When Tl₂CsSF (No. 11) is calculated with HSE06, the calculated band gap E_g is 1.5 eV.